DFT results

cobalt disilicide (space group Fm-3m, #225), stoichiometric crystal by PBEsol + transition-state theory with r2SCAN vibrations (remark: the same calculation in r2SCAN missed its lab check on diffusion in compounds; the vibrations may not be converged with the k-points; a lower path may exist) -> base-10 logarithm of the net-transport diffusion coefficient of silicon, as distinct from its tracer value, in cm²/s at 100 °C -50.7, base-10 logarithm of the net-transport diffusion coefficient of silicon, as distinct from its tracer value, in cm²/s at 300 °C -34.5, base-10 logarithm of the net-transport diffusion coefficient of silicon, as distinct from its tracer value, in cm²/s at 400 °C -30.0